First-principles data

When fluorine on the oxygen site next to zinc on the gallium site in β-gallia (C2/m, #12) (in its lowest form at each charge) is calculated with DD-r²SCAN (remark: not checked against measurements), the relaxation volume (charge +1, Fermi level at the valence band top) is 4.6 Å³ and the relaxation volume (charge +1, Fermi level at the conduction band bottom) is 11.7 Å³.